Computed values

| compound | space group | system | functional | remark | result |
|---|---|---|---|---|---|
| Sc2RuIrZn2 | No. 6 | - | r²SCAN | - | lattice constant a 3.347 Å; lattice constant b 4.354 Å; lattice constant c 6.757 Å; density 8.946 g/cm³; mean distance to the nearest neighbour 2.692 Å; mean distance from Sc to its 12 nearest neighbours 2.874 Å |
| Hf3Zr2Se7Te3 | P3m1 | P substituting for Se (site 6 of 7), 1 in 21 | r2SCAN+D3(BJ) | - | lattice constant a 3.812 Å; lattice constant c 32.00 Å; mean distance from the doped site to its 3 nearest neighbours 2.505 Å; change in volume per atom -0.498 % |
| ordered In0.4Ga0.2Al0.4Sb | No. 119 | (100) surface, 4.5 Å slab | HSEsol | - | ionization energy 5.22 eV |
| ScRu4Sn3 | No. 139 | - | r²SCAN | - | lattice constant a 4.513 Å; lattice constant c 12.76 Å; density 10.29 g/cm³; mean distance to the nearest neighbour 2.733 Å; shortest distance between two atoms 2.714 Å |
| ordered Cs1.5Rb0.5IrClBr5 | No. 25 | - | LDA | doubtful: the smearing may have much effect on the result | net moment 0.03 μB/atom |
| KGaSe2 | C2/c | - | SCAN+rVV10 | - | hole mass (harmonic mean over directions) 1.058 m_e |
| Ba2AuO2I | No. 166 | (11-20) surface, 4.3 Å slab | HSE06 | - | theoretical smallest direct gap 3.312 eV |
| AgCu8 | No. 139 | magnesium replacing silver, sublattice concentration 1/5 | r²SCAN | - | density of states within about 0.4 eV of the Fermi level 0.280 states/eV per atom |
| Ca2PbBr6 | P-31m | (10-10) surface, 6.3 Å film | r²SCAN | - | surface energy 0.38 J/m2 |
| Hf2GeAs3 | No. 115 | neutral arsenic vacancy (8-fold site), 24-atom cell, μi = μi(pure element) | LDA | doubtful: it includes the strain energy of another functional's geometry | defect formation energy 1.69 eV |
| HfNb4N5 | No. 87 | - | SevenNet-l3i5 (machine-learned potential) | without LO-TO splitting | top optical phonon 557 cm-1 |
| TiCo2Se3 | P21/m | - | r2SCAN+rVV10 | - | lattice constant a 7.076 Å; lattice constant b 3.521 Å; lattice constant c 9.679 Å; density 5.696 g/cm³; mean distance to the nearest neighbour 2.402 Å; β of the conventional cell 103.2 ° |
| BaCaLa | P4/nmm | (100) surface, 9.8 Å film | LDA | doubtful: it includes the strain energy of another functional's geometry | surface energy 0.58 J/m2 |
| rocksalt CrN | - | - | HSE06 | not the ground state | net moment 1.49 μB/atom |
| Ca2SnO4 | Pbam | Zr substituting for Ca, 1 in 8 | HSE06 | doubtful: it includes the strain energy of another functional's geometry | substitution energy 1.16 eV |
| CaPd3S4 | No. 223 | neutral calcium vacancy, 32 atoms/cell | r2SCAN-L | doubtful: the moment doesn't fit the electron count, so bands are partly filled on this k-mesh | net spin moment of the cell 1.334 μB; largest spin moment on one atom 0.065 μB |
| In3Ga3STe5 | No. 8 | two-dimensional crystal, 2 monolayers | r2SCAN+D4 | doubtful | electron affinity 3.95 eV |
| Co2Pd3Ni4 | No. 12 | - | r²SCAN | - | lattice constant a 10.94 Å; lattice constant b 3.631 Å; lattice constant c 5.792 Å; density 10.17 g/cm³; mean distance to the nearest neighbour 2.487 Å; β of the conventional cell 107.5 ° |
| Ba2IrPtGe | P4/nmm | neutral Pt vacancy, 30-atom cell | HSEsol | - | density of states within about 0.4 eV of the Fermi level 0.352 states/eV per atom |
| ordered Hg0.5Zn0.5Se0.25Te0.75 | No. 160 | phosphorus replacing selenium, sublattice concentration 1/4 | LDA | doubtful: it includes the strain energy of another functional's geometry | substitution energy 1.17 eV |
| Cr2GaC MAX phase | No. 194 | germanium replacing carbon, sublattice concentration 1/8 | MACE-MPA-0 (machine-learned potential) | - | substitution energy 3.65 eV |
| Ag4Cu | No. 129 | (100) surface, 11.4 Å slab | r²SCAN | - | mean distance to the nearest neighbour 2.698 Å; distance between the film's outermost nuclei 10.14 Å; shortest distance between two atoms 2.455 Å |
| PtNi2Si3 | No. 160 | tin replacing silicon (site 1 of 3), sublattice concentration 1/12 | r2SCAN+SOC | - | density of states within about 0.4 eV of the Fermi level 0.387 states/eV per atom |
| TaNiPdAu | No. 22 | - | HSE12s | - | volume 14.7 Å³/atom |